First-principles data

| Compound | Case | Theory | Remark | Result |
|---|---|---|---|---|
| clean ZrN(100) surface with an adsorbed In_2 cluster | lowest flat-lying form | r2SCAN+rVV10 | - | closest In···In contact within the cluster 3.11 angstrom; shortest adsorbate–N(surface) distance 2.37 angstrom; net atomic charge summed over the cluster, Bader method -0.66 e; Hirshfeld-partitioned net spin moment on the supported cluster 0.0 μB; cluster/support interaction energy with the isolated cluster kept at its adsorbed geometry (positive for attraction) 4.30 eV |
| 6-atom In cluster on the Al(111) surface | lowest flat-lying form | r2SCAN+rVV10 | - | closest In···In contact within the cluster 3.03 angstrom; shortest adsorbate–Al(surface) distance 2.89 angstrom; Hirshfeld-partitioned net spin moment on the supported cluster 0.0 μB; cluster/support interaction energy with the isolated cluster kept at its adsorbed geometry (positive for attraction) 7.40 eV |
| In_6 on H-terminated Si(100)-(2×1), one H per dimer atom | lowest heaped or upright form | r2SCAN+rVV10 | - | closest In···In contact within the cluster 2.89 angstrom; shortest adsorbate–H(surface) distance 2.51 angstrom; net atomic charge summed over the cluster, Bader method 0.38 e; Hirshfeld-partitioned net spin moment on the supported cluster 0.0 μB; cluster/support interaction energy with the isolated cluster kept at its adsorbed geometry (positive for attraction) 1.39 eV |
| 6-atom In cluster on the Ru(0001) surface | lowest heaped or upright form | r2SCAN+rVV10 | the heaped form may be barely stable, or a saddle | closest In···In contact within the cluster 2.91 angstrom; shortest adsorbate–Ru(surface) distance 2.62 angstrom; net atomic charge summed over the cluster, Bader method 1.24 e; Hirshfeld-partitioned net spin moment on the supported cluster 0.0 μB; cluster/support interaction energy with the isolated cluster kept at its adsorbed geometry (positive for attraction) 12.44 eV |
| a 2-atom In cluster on Mo(110) | lowest flat-lying form | r2SCAN+rVV10 | - | closest In···In contact within the cluster 2.97 angstrom; shortest adsorbate–Mo(surface) distance 2.77 angstrom; net atomic charge summed over the cluster, Bader method -0.03 e; Hirshfeld-partitioned net spin moment on the supported cluster 0.0 μB; cluster/support interaction energy with the isolated cluster kept at its adsorbed geometry (positive for attraction) 5.52 eV |
| In_3 cluster on the clean Ta-terminated θ-TaN(0001) surface | lowest flat-lying form | PBEsol | - | closest In···In contact within the cluster 2.94 angstrom; shortest adsorbate–Ta(surface) distance 2.87 angstrom; net atomic charge summed over the cluster, Bader method -0.20 e; Hirshfeld-partitioned net spin moment on the supported cluster 0.0 μB; cluster/support interaction energy with the isolated cluster kept at its adsorbed geometry (positive for attraction) 7.76 eV |
| supported In_6 cluster on bare m-HfO2(-111) | lowest flat-lying form | r2SCAN+rVV10 | the flat form isn't level | closest In···In contact within the cluster 2.87 angstrom; shortest adsorbate–O(surface) distance 2.31 angstrom; net atomic charge summed over the cluster, Bader method 0.81 e; Hirshfeld-partitioned net spin moment on the supported cluster 0.0 μB; cluster/support interaction energy with the isolated cluster kept at its adsorbed geometry (positive for attraction) 4.98 eV |
| 6-atom In cluster on the W(110) surface | lowest flat-lying form | r2SCAN+rVV10 | - | closest In···In contact within the cluster 2.95 angstrom; shortest adsorbate–W(surface) distance 2.77 angstrom; net atomic charge summed over the cluster, Bader method 0.20 e; Hirshfeld-partitioned net spin moment on the supported cluster 0.0 μB; cluster/support interaction energy with the isolated cluster kept at its adsorbed geometry (positive for attraction) 13.77 eV |